Pd$_{2}$SnS$_{6}$ in C2/m by r2SCAN+D3(BJ) → mean distance from the Sn site to its 6 nearest neighbours 2.548 Å
Ni9ZnSi2 in P4/mmm by PET-OMat-S (machine-learned potential) → shear modulus (Hill average) 88.65 GPa, Young's modulus (Hill average) 232.2 GPa, elastic constant C11 275.7 GPa, elastic constant C12 166.3 GPa, elastic constant C13 167.1 GPa, elastic constant C33 276.4 GPa
C$_{11}$H$_{15}$AuCl$_{2}$N$_{2}$O$_{2}$ in P1 by r2SCAN+D3(BJ)-ATM → formation energy -0.26 eV/atom
Pd$_{3}$S in Cmcm, +2% biaxial strain in the (010) plane by DFT-r2SCAN → longest distance from Pd to its first shell of neighbours 2.430 Å, strain normal to the (010) plane -1.808 %